Simulation summary

## Zr₆CN₅ (space group P-3m1, #164)
PET-OMat-S (machine-learned potential) results
heat of formation: -1.68 eV atom⁻¹

## LaScY2O6 (space group Cm)
optB88-vdW results
heat of formation: -3.84 eV atom⁻¹

## ThCr2Si2-type BaRh2As2 (space group I4/mmm)
MACE-MPA-0 (machine-learned potential) results
heat of formation: -0.83 eV atom⁻¹

## ZnSnS₂ (space group R3m, #160)
rev-vdW-DF2 results
heat of formation: -0.56 eV atom⁻¹

## K3B2Nb3O12 (space group P-62m)
DFT (PBE) results
remark: doubtful: it includes the strain energy of another functional's geometry
heat of formation: -2.54 eV atom⁻¹

## Sn₃CSi₁₂ (space group I-4m2, #119)
DFT (PBE) results
remark: doubtful: it includes the strain energy of another functional's geometry
heat of formation: 0.30 eV atom⁻¹

## Ta₅NbC₆ (space group Pmmm, #47)
DFT (PBE) results
heat of formation: -0.65 eV atom⁻¹

## MoOs (space group P-6m2)
DFT (PBEsol) results
heat of formation: 0.08 eV atom⁻¹